DFT results

With DFT (PBEsol), we obtain for the band of the Si-H stretch of SiH bonded to three Si (3 modes per cell) at the reacting site before the step SiHCl3(g) → SiHCl2* + Cl* (at two bonded surface atoms (bare Si and bare Si)) on otherwise H-passivated (110) surface of Si (computational cell 1.3 nm² in area) a bond length averaged over the stretching bonds of 1.509 angstrom.

Calculations on the band of the N-H stretch of NH bonded to Hf and Si (one mode per cell) at the reacting site after the step N-H* + Hf(NEtMe)4 → N-Hf(NEtMe)3* + HNEtMe on α-cristobalite SiO2(101) with a surface NH2 density of 4.9 nm⁻² (computational cell 1.6 nm² in area) with r2SCAN+rVV10 (remark: one of several forms of this termination; the product may have lower forms) yield a bond length averaged over the stretching bonds of 1.019 angstrom and an axial component of the bond's Cartesian interatomic force constant of 39.8 eV/Å².

Calculations on the band of the N-H stretch of weakly hydrogen-bonded NH bonded to two Si (9 modes per cell) on β-Si3N4(0001) with 6.0 Cl and 6.0 NH per nm² (computational cell 1.5 nm² in area) with rev-vdW-DF2 yield a bond length averaged over the stretching bonds of 1.023 angstrom.